Computed values

1. PbCdSeTe in R3m, (11-20) surface, 4.3-Å-thick slab: r²SCAN mean distance to the closest neighbouring atom 2.700 angstrom, separation of the film's two opposite outermost atomic planes 2.724 angstrom, shortest interatomic distance 2.608 angstrom
2. ZrTiSi4 in Amm2: LDA density of electronic states g(E) within roughly 0.4 eV on either side of the Fermi level 0.296 states/eV per atom